DFT results

* amorphous multicomponent oxide with In, Ga and Zn cations in a mole ratio of 5:1:6, O atom (neighbours Zn at 1.95 Å (which has 4 O), In at 2.04 Å (5 O), In at 2.09 Å (6 O)), defect-free quenched configuration #4, spectral broadening 1 eV, measured ZnO peak used as the energy calibration standard: r2SCAN with half a core hole (remark: not checked against measurements; a learned potential made the glass) peak cross-section of the O K-edge absorption (1st of 3 peaks) 0.79 Mb, peak cross-section of the O K-edge absorption (2nd of 3 peaks) 1.08 Mb, peak cross-section of the O K-edge absorption (3rd of 3 peaks) 0.86 Mb